monoclinic hafnium(IV) oxide, complex formed by niobium substituting for hafnium and strontium substituting for hafnium, charge -1, atom: O with 1 Nb at 1.87 Å, 1 Hf at 2.11 Å and 1 Sr at 2.47 Å, 1.9 Å from the defect
functional: r2SCAN ΔSCF
remark: such values missed their lab check
core-level O 1s binding-energy shift (relative to the same site in the perfect crystal): -0.07 eV
core-level O 1s binding-energy shift (relative to the mean over O's sites in the perfect crystal): -0.31 eV
initial-state part of the O 1s shift (relative to the same site in the perfect crystal): 0.28 eV
final-state (screening) part of the O 1s shift (relative to the same site in the perfect crystal): -0.35 eV

amorphous In-Ga-Zn oxide (In:Ga:Zn = 1:1:2), O atom (neighbours Ga at 1.77 Å (which has 4 O), Zn at 1.92 Å (3 O), Zn at 2.01 Å (3 O); 2.58 Å from the defect) at interstitial H (charge -1; as H on metal; nearest metals Zn at 1.7 Å, Zn at 1.8 Å, Zn at 2.8 Å, Zn at 3.0 Å and In at 3.0 Å)
functional: r2SCAN ΔSCF
remark: not checked against measurements; a learned potential made the glass; usually not the lowest form at this charge; without the cell's charged background, about 0.2 eV higher per unit of positive charge
core-level O 1s binding-energy shift (relative to its element's mean in the defect-free film): -0.90 eV

amorphous-phase Ga2O3, O atom (neighbours Ga at 1.87 Å (which has 4 O), Ga at 1.93 Å (6 O), Ga at 1.94 Å (3 O); 2.72 Å from the defect) at an O vacancy with one H 3.0 Å away (charge -1; as H on metal; the missing O was bonded to 3 Ga; the metals nearest to the vacant site are Ga at 1.5 Å, Ga at 1.8 Å, Ga at 2.3 Å, Ga at 3.2 Å and Ga at 3.5 Å)
functional: HSE06 ΔSCF on r2SCAN geometries
remark: not checked against measurements; a learned potential made the glass; metals trap two of the electrons; without the cell's charged background, about 0.2 eV higher per unit of positive charge
core-level O 1s binding-energy shift (relative to its element's mean in the defect-free film): -0.16 eV

SiO2 on (001) silicon (model 2), O atom (bonded to 2 Si at 1.62 Å with an angle of 132°; 3.2 Å from the defect's centre; 4.8 Å into the amorphous SiO2 from the other interface) at interstitial H (charge -1; 3.8 Å into the amorphous SiO2 from the interface) in a stack
functional: r2SCAN ΔSCF on HSE06 geometries
remark: atoms' shifts narrowly missed their lab check; one small model of the interface
core-level O 1s binding-energy shift (relative to the same atom without the defect): -0.51 eV